First-principles data

## the gas-phase abstraction Sn(CH3)4 + O → Sn(CH2)(CH3)3 + OH
ωB97M-V//ωB97X-D3(BJ) results
molar reaction enthalpy ΔrH at T = 298 K: 0.0 kJ/mol
reaction free energy ΔG at 100 °C and 1 bar: -21.2 kJ/mol
reaction free energy ΔG at 200 °C and 1 bar: -26.9 kJ/mol
reaction free energy ΔG at 300 °C and 1 bar: -32.8 kJ/mol
reaction free energy ΔG at 400 °C and 1 bar: -38.6 kJ/mol

## atomic F overlayer on NiAl(100) with Al termination, 4.5 at./nm² of F
BEEF-vdW on rescaled rev-vdW-DF2 geometries results
remark: the same calculation in rev-vdW-DF2 missed its lab check on pure metals; the clean slab may be magnetic; metastable, as a structure with another adatom moved lies lower
reaction energy per F atom for HF(g) → F* + ½ H2(g), negative if exothermic: -2.12 eV

## an O vacancy near the interface of amorphous SiO2 on β-Ga2O3(-201), 3.0 Å into the amorphous SiO2 from interface 1, at a site bonded to 2 Si
HSE results
remark: one site in one model; a metastable level; this method missed its lab check
thermodynamic transition level ε(+1/0) relative to the β-Ga2O3 VBM: 1.52 eV
transition level below conduction band of β-Ga2O3 (+1/0): 2.67 eV
defect level (+1/0) above EV of a-SiO2: 2.29 eV
thermodynamic transition level (+1/0), energy below the conduction band minimum of amorphous SiO2: 5.18 eV

## N-adatom-decorated GaN(0001)-(2×2) covered with H apart from the reacting site, reaction OH* + H* → H2O(g) (recombinative desorption) at an adatom and the nearest rest atom (N-H and Ga-OH), in-plane supercell area 1.05 nm²
rev-vdW-DF2//r2SCAN+rVV10 results
remark: r2SCAN+rVV10 missed its lab check on barriers; other bonds change too; the saddle may be that of another motion
Ea,rev (from adsorbed products): 2.44 eV
ΔE‡_overall, largest rise from any state to a subsequent one, desorption step included: 3.28 eV

## 3C polytype of SiC (F-43m) in which boron substitutes for 1.56% of the silicon atoms (7.6×10²⁰ dopants per cm³), host at its undoped r2SCAN lattice constants, with an ordered array of neutral impurities
r²SCAN results
remark: not checked against measurements
⟨Δa/a⟩ expected on full cell relaxation: -0.156 %
fractional lattice constant change divided by dopant number density: -2.07 Å³
calculated strain-only band gap change ΔEg on doping: -0.003 eV

## Ge-O bond-breaking step in wet etching of GeO (modeled by the Ge(OH)-OGeOH cluster) by liquid water, associative mechanism, in pure water, 3 extra water molecules treated explicitly
LC-ωPBE-D3(BJ)/SMD//B3LYP-D4 results
remark: this method missed its lab check; the change with temperature is unreliable
log10 of the Eyring rate constant per bond (s⁻¹) in pure water at 80 °C: 8.1
log10 of the Eyring rate constant per bond (s⁻¹) in pure water at 160 °C: 7.5

## clean (010) surface of β-Ga2O3, surface Ga atom (bonded to H and 3 O; level with the adsorbate-free surface's top heavy atom) beside reacted trisilylamine (split into H8NSi3 (on Ga and O) and H (on Ga)), at a coverage of 0.73/nm²
HSE06 ΔSCF on r2SCAN+rVV10 geometries results
remark: its lab check passed, but had no case like this; the surface is metastable, as it has a lower form; its calibration, in a metal, may not carry over; other products may be lower
Ga 2p3/2 binding energy (referenced to the vacuum level of the adsorbate-free surface, calibrated to one measured line): 1123.30 eV

## 4H-SiC (P63mc), Be on Si's site next to Sc on Si's site, 4H polytype, charge 0, spin 1/2, on the quasi-cubic site of Si and the quasi-cubic site of Si, about C1 symmetry, nucleus: C with 4 Si at 1.88 to 1.89 Å, 2.88 Å from the atom with the most spin
HSE results
¹³C hyperfine A-tensor eigenvalue closest to zero: 9.16 MHz
intermediate-magnitude principal value of the ¹³C hyperfine tensor: 9.32 MHz
¹³C hyperfine principal value Azz (largest in magnitude): 20.2 MHz
core-polarization correction to the ¹³C Fermi-contact hyperfine coupling: -3.71 MHz

## reaction Mo(N(CH3)2)4* → Mo(N(CH3)2)3* + N(CH3)2* on Si-terminated tetragonal MoSi2(112) precovered with 4.8 CH3 per nm², slab cell with a surface area of 1.65 nm²
RPBE//rev-vdW-DF2 results
remark: the surface itself rearranges; the layer rearranges into a higher form than its reference, and a lower one may exist; DFT didn't follow the whole path
ETS relative to the gas-phase reactant: 5.47 eV

## gaseous dmap⁺, singlet, rearranged, cation of: 1-dimethylamino-2-propoxyl radical
ωB97X-D3(BJ) results
d_min(C–O): 1.212 angstrom
d_min(C–N): 1.492 angstrom

## a-InGaZnO (In:Ga:Zn = 2:3:1), In atom (bonded to 6 O; 3.69 Å from the defect) at interstitial H (charge -1; as a hydroxyl; nearest metals Zn at 2.2 Å, In at 2.4 Å, In at 2.6 Å, In at 2.8 Å and Ga at 3.3 Å)
LAK on r2SCAN geometries results
remark: such values missed their lab check, which had only other elements; a learned potential made the glass; metals trap two of the electrons, and in HSE06 such forms are almost never as stable as charge +1
C_Q(¹¹⁵In): -185 MHz

## aqueous conversion of [La(C4H3O6)(H2O)6] (tricapped trigonal prismatic, singlet, ligand bound by 1 alcohol O, 1 alcohol OH and 1 carboxyl O, protonated at coordinated alcohol O) to [La(C4H3O6)(H2O)4] (capped trigonal prismatic, singlet, ligand bound by 1 alcohol O, 1 alcohol OH and 1 carboxyl O, protonated at coordinated alcohol O), balanced by liquid water; ligand, in any protonation state: L-tartrate
PBE0-D3(BJ)/SMD//B3LYP-D4 with no outer waters results
remark: not checked against measurements
standard Gibbs energy change at 25 °C: -4.4 kJ/mol